First-principles data

In₄YGaAl₆N₁₂ (P1) was studied in PBE+rVV10L (remark: doubtful: it includes the strain energy of another functional's geometry), where its mixing enthalpy with respect to Cm In₂GaAl₃N₆ and Cm In₂YAl₃N₆ equals -0.028 meV per atom.